Calculated properties

monoclinic AsBa6Bi2S in #14 by r2SCAN+rVV10 → heat of formation -1.39 eV/atom
Mg3Ag2Au2 in C2/m by r²SCAN → heat of formation -0.38 eV/atom
C11H14BrNO3 in P21 by r2SCAN+rVV10 → heat of formation -0.21 eV/atom
orthorhombic Bi4Ca2Zn3 in #64 by r2SCAN+rVV10 → heat of formation -0.36 eV/atom
tetragonal ordered In0.5Al0.5S in #140 by r²SCAN → heat of formation -1.01 eV/atom
cubic Cu2GaTi in #216 by r²SCAN → heat of formation -0.20 eV/atom
orthorhombic O4VZn2 in #74 by r2SCAN+U → heat of formation -2.02 eV/atom
La2Au4Zn3Ge in P-4m2 by r²SCAN → heat of formation -0.62 eV/atom
SmIrIn2 in Cmcm by r²SCAN → heat of formation -0.68 eV/atom
Cs2PaCl6 in P-3m1 by r2SCAN+rVV10 → heat of formation -2.44 eV/atom
Hf6Co5Ir in Immm by r²SCAN → heat of formation -0.53 eV/atom
CaTiTeO6 in P-31c by r²SCAN → heat of formation -2.44 eV/atom